Calculated properties

r2SCAN+rVV10 gives Al substituting for Ge (site 4 of 4) in Ge4SSe3 in Pm (25% Al) (remark: doubtful: two programs disagree under rev-vdW-DF2) a ΔV/V (per-atom volumes) of -1.475 %.
PBEsol gives Si-site B (site 2 of 2) in monoclinic GeSi3O8 in C2 (1/6 substitution) (remark: doubtful) a ΔV/V (per-atom volumes) of -5.420 %.
r2SCAN gives Ag at a substitutional site in cubic Li in Im-3m (1/54 substitution) a ΔV/V (per-atom volumes) of -2.153 %.
PBE+D3(BJ) gives Se-site Cl (next to 3 Sc) in trigonal ScNbS2Se2 in P3m1 (12.5% Cl substitution) a ΔV/V (per-atom volumes) of 1.244 %.
PBE+D3(BJ) gives Pb substituting for Ga (site 3 of 4) in Ga4Se3S in P3m1 (25% Pb) (remark: doubtful) a ΔV/V (per-atom volumes) of 4.665 %.
r2SCAN predicts that Sc substituting for Y in elpasolite Rb2NaYF6 in Fm-3m (1 in 4) (remark: doubtful) has a ΔV/V (per-atom volumes) of -1.897 %.
PBEsol gives Sb substituting for Ti in TiSiO4 in F-43m (1 in 4) (remark: doubtful) a ΔV/V (per-atom volumes) of -6.213 %.
PBEsol predicts that Li-site Mn in orthorhombic LiHS in Pmc2_1 (12.5% Mn substitution) (remark: doubtful) has a ΔV/V (per-atom volumes) of -4.104 %.
PBEsol predicts that Ru substituting for Co (site 6 of 10) in FeCo5 in Cm (10% Ru) (remark: doubtful: the cell may not be fully relaxed) has a ΔV/V (per-atom volumes) of 2.408 %.
PBE predicts that O-site N in tetragonal SrCu2O2 in I4_1/amd (25% N substitution) (remark: doubtful) has a ΔV/V (per-atom volumes) of 1.168 %.
rev-vdW-DF2 gives N-site Se (site 2 of 4) in trigonal SbBN2 in P3m1 (25% Se substitution) (remark: doubtful) a ΔV/V (per-atom volumes) of 5.067 %.
PBE gives I-site Te (site 2 of 2) in tetragonal CsAuI3 (8.33% Te substitution) a ΔV/V (per-atom volumes) of 4.731 %.
PBE predicts that Ga substituting for Si (site 3 of 5) in SnSi5C4Ge2 in P3m1 (20% Ga) (remark: doubtful) has a ΔV/V (per-atom volumes) of 1.949 %.
PBE gives F-site O (10-fold site) in rhombohedral NaYF4 in R-3m (6.25% O substitution) a ΔV/V (per-atom volumes) of 0.464 %.
PBEsol predicts that Cd-site Mn in rhombohedral NaCdO2 in R-3m (25% Mn substitution) (remark: doubtful) has a ΔV/V (per-atom volumes) of -5.620 %.